{"formula": "Ir(CH2CHCH2)(CH2CHCH)* dissociation into Ir(CH2CHCH2)* and CH2CHCH* on Ir(211)", "xc": "r²SCAN+rVV10//rev-vdW-DF2", "remark": "this method puts whole depositions too far uphill", "reaction energy (each species adsorbed separately) [eV]": -0.39}
{"formula": "bare Pt(111) surface", "case": "reaction [C2H4O]H* + MoO2Cl2 → [C2H4O]MoO2Cl* + HCl at a full inhibitor layer of ethanol (bound by EtOH → C2H5O* + ½ H2; 4.2 per nm²), less one molecule per cell,, 1.67 nm² cell", "xc": "r²SCAN+rVV10", "remark": "an unconfirmed saddle", "Bader charge of the reacting O atom at the transition state [e]": -1.12, "Bader charge of the reacting H atom at the transition state [e]": 0.50, "Bader charge of the reacting Mo atom at the transition state [e]": 2.58, "Bader charge of the reacting Cl atom at the transition state [e]": -0.56}
{"formula": "Si impurity in the bcc-Mo Σ3(110) twist GB", "case": "one solute atom per 0.84 nm²", "xc": "r2SCAN", "remark": "only its sign was checked against measurements", "Rice-Wang change in the work of separation per solute atom (negative if embrittling) (solute at its most stable site on either fracture surface) [eV]": -1.01, "change in the work of separation per area (solute at its most stable site on either fracture surface) [J/m²]": -0.19}
{"formula": "W substituting for one Mo atom at a depth of 4.1 Å in Si-terminated Mo3Si(110)", "xc": "RPBE on rescaled rev-vdW-DF2 geometries", "remark": "the same calculation in rev-vdW-DF2 missed its lab check on pure metals", "substitution energy (W taken from solid W, Mo returned to solid Mo) [eV]": 0.35}
{"formula": "amorphous In-Ga-Zn-O (In:Ga:Zn = 4:2:3)", "case": "Zn atom (bonded to 5 O at 1.96 to 2.10 Å), defect-free, quenched sample 4", "xc": "r²SCAN with semicore states", "remark": "such values missed their lab check; a learned potential made the glass", "quadrupole coupling C_Q of ⁶⁷Zn [MHz]": 19.5}
{"formula": "polar orthorhombic (Pca21) ZrO2 with Ce on 25% of the cation sites", "case": "stress-free, one quasi-random Zr24Ce8O64 cell, single domain, axis 1 the long one and 3 along the polarization as counted from fluorite", "xc": "r2SCAN", "remark": "not checked against measurements; the polar phase is strongly distorted", "piezoelectric constant e31 [C/m²]": -0.49, "piezoelectric constant e32 [C/m²]": -1.05, "piezoelectric constant e15 [C/m²]": -0.05, "piezoelectric constant e24 [C/m²]": 0.83}
{"formula": "gas-phase dissociation SiMe3(NEt2) → SiMe3 + NEt2", "xc": "PBE0-D3(BJ)//ωB97X-D3(BJ)", "remark": "not checked against measurements", "bond dissociation energy at 0 K [eV]": 3.80}
{"formula": "otherwise H-covered Si(001)-2×1, with its top three layers of Ge", "case": "reaction Cl* + H* → HCl(g) (recombinative desorption) with one atom from each of two neighbouring top atoms that aren't dimerised (GeH-Cl and GeH-H), 2.36 nm² cell", "xc": "transition-state theory on HSE06-D3(BJ)//r²SCAN+rVV10", "remark": "r2SCAN+rVV10 missed its lab check on barriers; a lower path may exist", "log10 of the rate constant of crossing the barrier in s⁻¹ (400 °C)": -1.0, "log10 of the rate constant of crossing the barrier in s⁻¹ (600 °C)": 2.3, "log10 of the rate constant of crossing the barrier in s⁻¹ (800 °C)": 4.4, "log10 of the rate constant of crossing the barrier in s⁻¹ (1000 °C)": 5.8}